Computed values

triclinic Mo₂Ag₂O₇; DFT-r2SCAN; occupation n_4d per Ag atom: 9.8; centroid of the occupied Ag 4d PDOS (E_VBM = 0): -1.93 eV; occupation n_4d per Mo atom: 3.4; centroid of the occupied Mo 4d PDOS (E_VBM = 0): -5.13 eV; occupation n_2p per O atom: 4.8; centroid of the occupied O 2p PDOS (E_VBM = 0): -3.65 eV
Na₂FeSnP₃O₁₂ (C2); r2SCAN+U; occupation n_3d per Fe atom: 5.6; centroid of the occupied Fe 3d PDOS (E_VBM = 0): -5.74 eV; occupation n_5s per Sn atom: 0.6; centroid of the occupied Sn 5s PDOS (E_VBM = 0): -8.51 eV; occupation n_5p per Sn atom: 0.9; centroid of the occupied Sn 5p PDOS (E_VBM = 0): -5.94 eV